[r²SCAN+D3(BJ)] InMgSrBa (space group F-43m, no. 216): heat of formation = -0.3 eV atom⁻¹
[DFT-HSE06] Ta3Mo (space group Imma), (001) surface, 9.2 Å film (remark: doubtful): electronic density of states near the Fermi level (within about 0.2 eV) = 0.831 states/eV per atom
[optB88-vdW] SrMgZnGa2 (space group I-4m2), (100) surface, 6.5 Å film: electronic density of states near the Fermi level (within about 0.2 eV) = 0.619 states/eV per atom
[DFT-HSE06] ZnSr2O3 (space group Immm, no. 71), point defect P_O (next to 1 Zn), on 1 of 15 sublattice sites: substitution energy E_sub = 5.3 eV